crystal	space group	theory	remark	result
CsPaOSe2	P21/m, No. 11	r2SCAN+rVV10	-	n-type DOS effective mass 23 m₀; effective conduction band density of states (300 K) 2.7e+21 per cm³; gap to the next-higher conduction band 0.00 eV; effective mass of holes 3.5 m₀; density of states effective mass of holes 5.0 m₀; valence band effective density of states N_v at 300 K 2.8e+20 per cm³
VAgAl2	P4/mmm, No. 123	DFT-r2SCAN	-	ħω_p 3.29 eV; RMS Fermi velocity 4.69 ×10⁵ m/s; product of resistivity and mean free path 22.7 ×10⁻¹⁶ Ω m²; ħω_p,min 2.61 eV; maximum Drude plasma frequency 3.58 eV; product of bulk resistivity and mean free path (ρ_0λ) along the optimal axis 18.6 ×10⁻¹⁶ Ω m²
Ti8O2N3	C2/m, No. 12	DFT-r2SCAN	elastically unstable	elastic tensor component C44 -10.5 GPa; elastic tensor component C55 56.5 GPa; elastic tensor component C66 85.6 GPa; elastic tensor component C15 13.6 GPa; elastic tensor component C25 -11.0 GPa; elastic tensor component C35 -5.0 GPa
SrPd8Ga4	I4/mmm, No. 139	DFT-r2SCAN	-	ħω_p 4.20 eV; RMS Fermi velocity 5.84 ×10⁵ m/s; product of resistivity and mean free path 17.1 ×10⁻¹⁶ Ω m²; ħω_p,min 4.15 eV; maximum Drude plasma frequency 4.22 eV; product of bulk resistivity and mean free path (ρ_0λ) along the optimal axis 16.7 ×10⁻¹⁶ Ω m²
ordered YSe0.75S0.25	Cmmm, No. 65	DFT-r2SCAN	-	closest Y–S contact distance 2.71 angstrom; closest Y–Se contact distance 2.86 angstrom
AcCuTh2N4	Cmcm	DFT-r2SCAN	-	V_zz at the Th nucleus 22.0 ×10²¹ V/m²; asymmetry parameter of the electric field gradient at Th 0.18; magnitude of e²qQ/h at the Th site 1651 MHz; highest Th NQR frequency 492 MHz
Ca2Zn15Al2	R-3m	DFT-r2SCAN	-	V_zz at the Ca nucleus 0.25 ×10²¹ V/m²; asymmetry parameter of the electric field gradient at Ca 0.00; magnitude of e²qQ/h at the Ca site 0.243 MHz; highest Ca NQR frequency 0.052 MHz; V_zz at the Al nucleus -1.99 ×10²¹ V/m²; asymmetry parameter of the electric field gradient at Al 0.00
C40H16Br2N8O2	C2, No. 5	r2SCAN+rVV10	-	closest H–O contact distance 0.98 angstrom; closest C–H contact distance 1.08 angstrom; closest C–N contact distance 1.15 angstrom; closest C–O contact distance 1.35 angstrom; nearest-neighbour spacing d(C–C) 1.37 angstrom; closest C–Br contact distance 1.90 angstrom